First-principles data

According to r²SCAN, orthorhombic FePd3Cu in Cmcm has a lattice constant a of 3.948 Å, a unit cell dimension b of 17.79 Å, a cell length c of 3.932 Å, a theoretical density of 10.55 g/cm^3, an average distance from each atom to its closest neighbor of 2.599 Å and a minimum distance between any two atoms of 2.586 Å.
According to r²SCAN, the (001) surface of CeAgSi2 in Cmcm (4.1 Å film) (remark: doubtful: it includes the strain energy of another functional's geometry) has a surface energy σ of 1.20 J m⁻².
According to optB88-vdW, monoclinic SrSb2 (110) in P2_1/m (film thickness 12.7 Å) has a work function of 4.29 eV.
According to PET-OMat-S (machine-learned potential), orthorhombic IrRh2Co5 in C222_1 has a volume of 12.2 Å3/atom.
According to r²SCAN, tetragonal DyAgAu4 in I-4m2 has a volume of 19.8 Å3/atom.
According to HSE06, tetragonal Y5Ag (110) in P4/mmm (film thickness 7.5 Å) has a work function of 2.79 eV.
At the rev-vdW-DF2 level, the (11-20) surface of MoRuGe in P-6m2 (6.3 Å film) (remark: doubtful: it includes the strain energy of another functional's geometry) shows a surface energy σ of 2.33 J m⁻².
According to HSE06, tetragonal Sc3CoZn2 (110) in P4/mmm (film thickness 4.5 Å) has a calculated VBM–CBM gap of 0.00 eV.
At the r²SCAN level, Au on the Si site in monoclinic Pt3Si (sublattice concentration 1/8) shows a ΔE_sub of 3.10 eV.
According to r²SCAN, monoclinic KAuCdS2 (010) in P2/c (film thickness 10.7 Å) has a CBM depth below vacuum of 2.62 eV.
According to r²SCAN, monoclinic Ag4Hg2SeSI4 in Cm has a conduction-band effective mass of 0.27 m_e.
At the r²SCAN level, tetragonal VAu3 (100) in P4/nmm (film thickness 4.7 Å) shows a calculated VBM–CBM gap of 0.00 eV.